r²SCAN run on Zr3CN2 (I4/mmm, #139) finished: net magnetic moment μ = 0.00 μB/atom